Calculated properties

clean (100)-oriented TiN surface, reaction SiH3(nBu) → SiH2(nBu)* + H* (SiH3(nBu) = butylsilane), A = 1.16 nm², P = 10 Pa by transition-state theory on optB88-vdW//r²SCAN+rVV10 (remark: r2SCAN+rVV10 missed its lab check on sticking probabilities) → activation energy of the reaction from the adsorbed state, from the local Arrhenius slope at 250 °C 0.86 eV, log k (base 10, k in s⁻¹) for the surface reaction from the adsorbed state at 250 °C 6.1, log k_b (base 10, backward reaction, s⁻¹) at 250 °C 9.0, lg of the reactive collision probability at the surface at 250 °C -4.2
clean ruthenium (0001) surface, reaction Hf(NMe2)4 → C8H23HfN4* + H* (by C-H scission; Hf(NMe2)4 = tetrakis(dimethylamido)hafnium) at a full inhibitor layer of thiophene (bound by thiophene → C4H4S*; 2.5 per nm²), A = 1.57 nm², P = 10 Pa by transition-state theory on r²SCAN+rVV10 (remark: not checked against measurements; with estimated vibrations) → activation energy of the reaction from the adsorbed state, from the local Arrhenius slope at 250 °C 0.48 eV, log10 of the attempt frequency for reaction from the adsorbed state in s⁻¹ at 250 °C 13.1, log k (base 10, k in s⁻¹) for the surface reaction from the adsorbed state at 250 °C 8.5, log k_b (base 10, backward reaction, s⁻¹) at 250 °C 11.1, lg of the reactive collision probability at the surface at 250 °C -4.3
model SiOCH: methylated a-SiO₂, 2.8 Si-CH₃ nm⁻², 1.4 OH nm⁻², reaction O-H* + AlEt3 → O-AlEt2* + C2H6 (AlEt3 = triethylaluminium) at a full inhibitor layer of (dimethylamino)trimethylsilane (bound by SiMe3(NMe2) + H* → SiC3H9* + C2H7N; 0.7 per nm²), A = 1.45 nm², P = 10 Pa by transition-state theory on HSE06-D3(BJ)//r²SCAN+rVV10 (remark: not checked against measurements; one patch of a glass that a learned potential made; the slab may have a lower form; with estimated vibrations) → activation energy of the reaction from the adsorbed state, from the local Arrhenius slope at 250 °C 1.31 eV, log k (base 10, k in s⁻¹) for the surface reaction from the adsorbed state at 250 °C 0.5, log k_b (base 10, backward reaction, s⁻¹) at 250 °C -8.8, −k_B d ln k_des/d(1/T) of the gaseous product at 250 °C 0.27 eV, common logarithm of k_des in s⁻¹ for the volatile product at 250 °C 12.3, lg of the reactive collision probability at the surface at 250 °C -11.6
m-ZrO₂(1̄11) hydroxylated with 4.5 bridging OH nm⁻², reaction O-H* + Hf(MeCp)2Me2 → O-Hf(MeCp)2Me* + CH4 (Hf(MeCp)2Me2 = dimethylbis(methylcyclopentadienyl)hafnium), A = 1.33 nm², P = 10 Pa by transition-state theory on rev-vdW-DF2//r²SCAN+rVV10 (remark: this method missed its lab check on sticking probabilities; a lower path may exist) → activation energy of the reaction from the adsorbed state, from the local Arrhenius slope at 250 °C 0.41 eV, log k (base 10, k in s⁻¹) for the surface reaction from the adsorbed state at 250 °C 7.6, log k_b (base 10, backward reaction, s⁻¹) at 250 °C -8.7, lg of the reactive collision probability at the surface at 250 °C -2.4
non-crystalline HfO₂ with 6.7 surface OH groups per square nanometer, reaction [C3H7O]* + HfCp(NMe2)3 → NMe2* + [C3H7O]Hf(C5H5)(NMe2)2 (HfCp(NMe2)3 = (cyclopentadienyl)tris(dimethylamido)hafnium) at a full inhibitor layer of isopropanol (bound by iPrOH + OH* → C3H7O* + H2O; 5.0 per nm²), A = 1.19 nm², P = 10 Pa by transition-state theory on r²SCAN+rVV10 (remark: not checked against measurements; from a constrained structure, not a true saddle; one patch of a glass that a learned potential made; with estimated vibrations) → activation energy of the reaction from the adsorbed state, from the local Arrhenius slope at 250 °C 4.89 eV, log10 of the attempt frequency for reaction from the adsorbed state in s⁻¹ at 250 °C 8.1, log k (base 10, k in s⁻¹) for the surface reaction from the adsorbed state at 250 °C -39.0, lg of the reactive collision probability at the surface at 250 °C -51.8
amorphous TiO2 with 4.1 OH per nm², reaction C4H12NOSi* + H2O → C4H13NOSi + OH* at a full inhibitor layer of bis(dimethylamino)dimethylsilane (bound by SiMe2(NMe2)2 + H* → SiC4H12N* + C2H7N; 2.0 per nm²), 1.46 nm² cell, gas at 10 Pa by transition-state theory on optB88-vdW//r²SCAN+rVV10 (remark: r2SCAN+rVV10 missed its lab check on layers' densities and losses; a higher saddle may lie on the way; one patch of a glass that a learned potential made) → activation energy of the reaction from the adsorbed state, from the local Arrhenius slope at 250 °C 1.02 eV, log k (base 10, k in s⁻¹) for the surface reaction from the adsorbed state at 250 °C 2.4, log k_b (base 10, backward reaction, s⁻¹) at 250 °C 4.8, lg of the reactive collision probability at the surface at 250 °C -9.0
amorphous Al2O3 with 7.2 OH per nm², reaction O-H* + AlMe2(OiPr) → O-AlMe(OiPr)* + CH4 (AlMe2(OiPr) = isopropoxodimethylaluminium) at a full inhibitor layer of acetylacetone (enol) (bound by Hacac + OH* → C5H7O2* + H2O; 3.6 per nm²), 1.11 nm² cell, gas at 10 Pa by transition-state theory on HSE06-D3(BJ)//r²SCAN+rVV10 (remark: not checked against measurements; one patch of a glass that a learned potential made; the slab has a lower form; with estimated vibrations) → activation energy of the reaction from the adsorbed state, from the local Arrhenius slope at 250 °C 1.71 eV, log k (base 10, k in s⁻¹) for the surface reaction from the adsorbed state at 250 °C -3.4, log k_b (base 10, backward reaction, s⁻¹) at 250 °C -5.2, lg of the reactive collision probability at the surface at 250 °C -10.1
model ruthenium native oxide, disordered RuO₂ on Ru(0001), OH density 3.8 per nm², reaction O-H* + Ru(tmm)(CO)3 → O-Ru(CO)3(tmm·H)* (Ru(tmm)(CO)3 = tricarbonyl(trimethylenemethane)ruthenium), A = 1.57 nm², P = 10 Pa by transition-state theory on r²SCAN+rVV10 (remark: this method missed its lab check on sticking probabilities; a lower path may exist; includes a change of the surface's moments; one patch of a glass that a learned potential made; the adsorbed molecule has a nearly broken bond) → activation energy of the reaction from the adsorbed state, from the local Arrhenius slope at 250 °C 1.02 eV, log10 of the attempt frequency for reaction from the adsorbed state in s⁻¹ at 250 °C 14.5, log k (base 10, k in s⁻¹) for the surface reaction from the adsorbed state at 250 °C 4.7, log10 of the site-normalised forward rate (s⁻¹) at 250 °C, reverse step neglected -0.6
clean copper (111) surface, reaction SiMe2(nBu)(NMe2) → C8H20NSi* + H* (by C-H scission; SiMe2(nBu)(NMe2) = butyl(dimethylamino)dimethylsilane), A = 1.48 nm², P = 10 Pa by transition-state theory on rev-vdW-DF2//r²SCAN+rVV10 (remark: this method missed its lab check on sticking probabilities; a lower path may exist) → activation energy of the reaction from the adsorbed state, from the local Arrhenius slope at 250 °C 1.13 eV, log k (base 10, k in s⁻¹) for the surface reaction from the adsorbed state at 250 °C 1.1, log k_b (base 10, backward reaction, s⁻¹) at 250 °C 6.1, lg of the reactive collision probability at the surface at 250 °C -9.6
bare W(110), reaction HfCpCl3 → C5H4Cl3Hf* + H* (by C-H scission; HfCpCl3 = trichloro(cyclopentadienyl)hafnium) at a full inhibitor layer of aniline (bound by aniline → C6H6N* + ½ H2; 2.0 per nm²), 1.48 nm² cell, gas at 10 Pa by transition-state theory on optB88-vdW//r²SCAN+rVV10 (remark: not checked against measurements; with estimated vibrations) → activation energy of the reaction from the adsorbed state, from the local Arrhenius slope at 250 °C 0.51 eV, log k (base 10, k in s⁻¹) for the surface reaction from the adsorbed state at 250 °C 8.2, log k_b (base 10, backward reaction, s⁻¹) at 250 °C 9.2, lg of the reactive collision probability at the surface at 250 °C -3.3
clean molybdenum (110) surface, reaction MoO2Cl2 → MoO2Cl* + Cl* at a full inhibitor layer of 1-hexyne (bound by BuCCH → C6H9* + ½ H2; 5.9 per nm²), A = 1.54 nm², P = 10 Pa by transition-state theory on rev-vdW-DF2//r²SCAN+rVV10 (remark: not checked against measurements; from a constrained structure, not a true saddle; the inhibitors move aside, over an unknown barrier; the top may be a constrained point on the way into the layer; with estimated vibrations) → activation energy of the reaction from the adsorbed state, from the local Arrhenius slope at 400 °C 2.44 eV, log k (base 10, k in s⁻¹) for the surface reaction from the adsorbed state at 400 °C -6.5, log k_b (base 10, backward reaction, s⁻¹) at 400 °C -1.3, log10 of the site-normalised forward rate (s⁻¹) at 400 °C, reverse step neglected -16.9
H-passivated Si(100)-2×1 with each dimer atom bonded to one H, reaction [C4H9O3P]H* + Hf(NMe2)4 → [C4H9O3P]Hf(NMe2)3* + HNMe2 (Hf(NMe2)4 = tetrakis(dimethylamido)hafnium) at a full inhibitor layer of butylphosphonic acid (bound by BuPO3H2 + H* → PC4H10O3* + H2; 5.1 per nm²), A = 1.18 nm², P = 10 Pa by transition-state theory on r²SCAN+rVV10 (remark: not checked against measurements; from a constrained structure, not a true saddle; with estimated vibrations) → activation energy of the reaction from the adsorbed state, from the local Arrhenius slope at 250 °C 4.27 eV, log10 of the attempt frequency for reaction from the adsorbed state in s⁻¹ at 250 °C 9.9, log k (base 10, k in s⁻¹) for the surface reaction from the adsorbed state at 250 °C -31.2, lg of the reactive collision probability at the surface at 250 °C -43.2